compound & space group & system & theory & surface energy per unit area [J m-2] \\
\hline
AgZnInTe3 & C222 & (021) surface & r2SCAN & 0.32 \\